Simulation summary

AgMoOF5 (P-1, no. 2) by rev-vdW-DF2 → net spin moment 0.0 μ_B/atom
BaCo(SO4)2 (P-3, no. 147) by r2SCAN+U → net spin moment 0.0 μ_B/atom
CoSc3O6 (R-3, no. 148) by r2SCAN+rVV10 → net spin moment 0.0 μ_B/atom
Ba2Zn2TiN4 (P4_2/mcm, no. 132) by r2SCAN+rVV10 → net spin moment 0.0 μ_B/atom
Mg6GaO8 (Fm-3m, no. 225) by DFT (r2SCAN) → net spin moment 0.1 μ_B/atom
Hg3Tl4Pb (Im-3m, no. 229) by DFT (r2SCAN) → net spin moment 0.0 μ_B/atom
MgTa2O4 (Pnnm, no. 58) by hybrid DFT (HSE06) → net spin moment 0.0 μ_B/atom
CuSiAsS (R3m, no. 160) by r2SCANh → net spin moment 0.0 μ_B/atom